wurtzite AlN in P63mc, #186, Ge–vacancy complex (Ge(Al)–V(N)), charge +1, spin 1/2, about Cs symmetry, nucleus: N with 4 Al at 1.86 to 1.92 Å, 4.36 Å from the atom with the most spin, mean of 2 alike | DD-PBE0 on HSE06 geometries | isotropic ¹⁴N hyperfine coupling a: 8.88 MHz | axial ¹⁴N hyperfine coupling b (A∥ = a + 2b): 1.26 MHz | quadrupole coupling eQVzz/h of ¹⁴N: 0.37 MHz | net spin on the atom (in its Voronoi cell): 0.026 electrons